Within r2SCAN+rVV10, Al- and Ta-codoped o-Hf0.5Zr0.5O2 (Pca2₁), Al at 6.25% and Ta at 6.25% of the cation sublattice (stress-free, one quasi-random Hf14Zr14Al2Ta2O64 cell) (remark: not checked against measurements) is found to have a lattice constant a of 5.252 Å, a unit-cell dimension along the b axis of 4.998 Å and a lattice constant c of 5.038 Å.

An O atom (bonded to H and C) of intact adsorbed EtCOOH on bare Cu(111) (coverage 1.14 per nm²) was studied in r2SCAN ΔSCF on r2SCAN+rVV10 geometries (remark: its lab check passed, but had no case like this), where its O 1s core-level binding energy relative to EF (calibrated against one experimental peak) equals 533.55 eV.

A Zn atom (bonded to 4 O at 1.94 to 2.03 Å) in amorphous mixed oxide of indium, gallium and zinc in the atomic proportions 1:1:4 (defect-free, quenched sample 3) was studied in HSE06 on r2SCAN geometries (remark: such values missed their lab check; a learned potential made the glass), where its ⁶⁷Zn quadrupolar coupling constant C_Q equals -15.9 MHz.

the chlorine-on-oxygen substitutional defect in amorphous indium-gallium-zinc oxide (In:Ga:Zn molar ratio of 2:1:2) (at an O site originally bonded to Ga at 1.94 Å, Zn at 1.98 Å, Zn at 1.99 Å, In at 2.22 Å) was studied in r²SCAN (remark: a learned potential made the glass; not checked against measurements; one site in one model), where its O-vacancy filling reaction energy vs. ½Cl2 (q_empty = 0, q_filled = +1, EF at CBM, favorable below zero) equals -2.60 eV and its O-vacancy filling reaction energy vs. ½Cl2 (q_empty = +2, q_filled = +1, EF at CBM, favorable below zero) equals -2.31 eV.

4-atom Sb cluster on H-passivated Si(111) with one H per surface Si atom (lowest form found, unreacted with the surface) was studied in GGA-PBEsol (remark: the same calculation in r2SCAN+rVV10 missed its lab check; rests on an intact structure that is metastable against reacting with the surface; a cluster changed between flat and heaped in this method; the flat form isn't level), where its binding energy per atom relative to isolated adatoms (positive = bound) equals 2.53 eV, its reaction energy for cluster(N) → cluster(N−1) + isolated adatom, all adsorbed equals 4.14 eV and its energy to split into supported clusters of 2 and 2 atoms equals 3.41 eV.

gaseous Hf(tBu)(OMe)2 (name: (tert-butyl)dimethoxohafnium) was studied in ωB97M-V//ωB97X-D3(BJ) (remark: not checked against measurements), where its adiabatic electron affinity (AEA) equals 0.37 eV.

a free-standing (011) film of 8 cation layers cut from monoclinic (P21/c) HfO2 (with 1 HCl taken up on each face per 37 Å² cell) was studied in r2SCAN+rVV10 (remark: not checked against measurements; sensitive to the arrangement of H; the k-mesh can miss a band edge), where its χ (bulk CBM, two-surface average) equals 3.42 eV.

Within r²SCAN, chlorine segregated at the Cu(111)∥Al-terminated wz-AlN(0001) coincidence interface (one solute atom per 0.72 nm², matched at 13:9 surface cells, rotated by 13.9°, AlN strained by -2.2% and -2.2%) (remark: not checked against measurements; an idealized interface, with no sites tried inside the AlN; the conductor would break within itself first) is found to have a free-surface segregation energy of a solute from a substitutional site in bulk Cu to the Cu fracture surface (negative if bound) of -3.80 eV.

Within ωB97M-V/SMD//B3LYP-D4 with 12 explicit outer waters plus a DLPNO-CCSD(T) correction found without them, the formation of [ZrF(OH)3(H2O)2] and H2O from [Zr(OH)4(H2O)2] and HF in aqueous solution (remark: not checked against measurements, and ωB97M-V/SMD's mean absolute error on binding constants is 1.8 log units) is found to have a log_10 K (25 °C) of 6.4.

the aqueous cleavage of the Si-C bond of Si(OH)3-CH2SiH3 (a cluster model of SiC or SiCO) by OH⁻ (6 further explicit waters, etchant at 1 mol/L, associative path) was studied in ωB97M-V/SMD//B3LYP-D4 (remark: this method missed its lab check; B3LYP-D4 and ωB97M-V disagree, so the saddle may be misplaced), where its gas-phase electronic term ΔE‡_gas of the Gibbs energy of activation at 25 °C equals 78.1 kJ mol⁻¹, its continuum solvation term of the activation Gibbs energy ΔG‡ at 25 °C equals 29.8 kJ mol⁻¹, its zero-point energy contribution to the Gibbs free energy of activation at 25 °C equals -2.4 kJ mol⁻¹, its thermal enthalpy contribution to the Gibbs free energy of activation at 25 °C equals -2.3 kJ mol⁻¹ and its contribution of the entropy of activation to ΔG‡ at 25 °C (−TΔS‡) equals 7.4 kJ mol⁻¹.

Within PBE0-D3(BJ), gaseous SnH2(OMe2) is found to have a molecular dipole of 3.66 D, a HOMO level of -5.78 eV, a calculated energy difference between the LUMO and the HOMO of 4.62 eV, a zero-point energy (ZPE) of 245.3 kJ mol⁻¹, a molar entropy under standard conditions of pressure, 298 K of 364 J/(mol K) and a harmonic wavenumber of the strongest infrared band of 1669 1/cm.

Within HSE, the point defect Na_i in alpha-quartz silicon(IV) oxide (#154) (remark: a lower state may be missing; a further charge may be stable; this method missed its lab check) is found to have a max. stable charge state q of 1 e and a lowest charge state that is stable of 0.00 e.

the silicon–lead neutral-atom pair in isolation (lowest electronic state found, relative to the separate atoms) was studied in scalar-relativistic MP2 (remark: not checked against measurements), where its energy relative to the separated atoms at R = 0.5 Å equals 1691.9 eV, its energy relative to the separated atoms at R = 0.7 Å equals 581.1 eV, its energy relative to the separated atoms at R = 0.8 Å equals 357.6 eV and its energy relative to the separated atoms at R = 0.9 Å equals 220.8 eV.

Within rev-vdW-DF2, Al(CH3CH(CH2)CH3)3Br* on Al-terminated Al3Ti(110) is found to have a net Bader charge of the adsorbate of -0.92 e, a ΔΦ_ads at an area of 1.87 nm² per adsorbate of 0.23 eV and a highest adsorbate normal-mode frequency (harmonic approximation) of 3002 1/cm.

Within r²SCAN, Zr2CuGe4 (#63) (r2SCAN structure, axes c < a < b) is found to have a specific Sharvin conductance, (001) plane of 0.371 ×10¹⁵ S/m², a specific Sharvin conductance, (100) plane of 0.396 ×10¹⁵ S/m², a specific Sharvin conductance, (010) plane of 0.178 ×10¹⁵ S/m², a specific Sharvin conductance, (110) plane of 0.395 ×10¹⁵ S/m², a specific Sharvin conductance, (101) plane of 0.349 ×10¹⁵ S/m² and a specific Sharvin conductance, (011) plane of 0.370 ×10¹⁵ S/m².

the gas-phase dissociative electron attachment e⁻ + HfEt(NMe2)2 → Hf(NMe2)2⁻ + C2H5 was studied in PBE0-D3(BJ)//ωB97X-D3(BJ) (remark: not checked against measurements), where its thermodynamic energy threshold E_thr at 0 K equals 2.70 eV.